Computed values

| formula | space group | system | experiment | method | remark | result |
|---|---|---|---|---|---|---|
| HfVSi2O7 | C2 | at 1.5 GPa | - | HSE06 | - | longest Si bond length in the first coordination shell 1.632 angstrom; ΔV/V -0.911 % |
| rhombohedral LaCaAsTe | R3m | - | - | PBEsol | - | lowest optical-branch frequency at the BZ center (negative for an imaginary mode) 94.10 cm-1 |
| Mg2SiO4 | Fd-3m | -3.6% biaxial strain in the (001) plane | unstrained Mg2SiO4 (forsterite, Pnma): static permittivity = 6.2 (298 K) | PBEsol | - | static dielectric constant 8 |
| tetra-auricupride (CuAu) | - | uniaxially strained by -2% along [100] | - | LDA+SOC | - | mean density of states in a window of roughly ±0.2 eV centred on E_F 0.269 states/eV per atom; average Fermi velocity 10.32 10⁵ m/s |
| BaSrAu4Ag2Zn4 | C2/m | - | - | r²SCAN | - | mean interatomic distance between strontium and its 14 nearest neighbouring atoms 3.492 angstrom; mean interatomic distance between barium and its 14 nearest neighbouring atoms 3.514 angstrom |
| akimotoite (MgSiO3) | R-3 | - | - | MACE-MPA-0 (machine-learned potential) | - | lowest optical-branch frequency at the BZ center (negative for an imaginary mode) 265.5 cm-1 |
| orthorhombic TiZrN2O | Fmm2 | - | - | PBEsol | doubtful: it relaxed to a cell whose proportions differ from the given one's by over 8% | highest Gamma-point phonon wavenumber of the calculated cell 851.4 cm-1; mixing enthalpy with respect to I4/mmm Zr2N2O and I4/mmm Ti2N2O 26.42 meV atom⁻¹ |
| YLa | P-6m2 | - | - | PET-OMat-S (machine-learned potential) | - | formation enthalpy 0.0 eV/atom |
| Ca2HfTiSb4 | P2/m | - | - | MACE-MPA-0 (machine-learned potential) | - | volume 27 A^3/atom |
| CaSnO3 | R-3 | -3% uniaxial strain along [11-20], other dimensions held | - | PBEsol | - | strain energy 9.219 meV atom⁻¹; uniaxial stress (tension positive) -7.460 GPa |
| tetragonal GaMn2AgTe4 | I-42m | - | - | MACE-MPA-0 (machine-learned potential) | not the ground state | shear modulus (VRH average) 12.96 GPa; modulus of elasticity (Hill average) 34.95 GPa; single-crystal elastic constant C11 48.93 GPa; single-crystal elastic constant C12 33.19 GPa; single-crystal elastic constant C13 33.33 GPa; single-crystal elastic constant C33 48.26 GPa |
| rhombohedral WAg3O3F3 | R3 | - | - | r²SCAN | - | lowest optical-branch frequency at the BZ center (negative for an imaginary mode) 32.50 cm-1; mean clamped-ion dielectric constant 4.006; orientationally averaged refractive index in the long-wavelength limit 2.002 |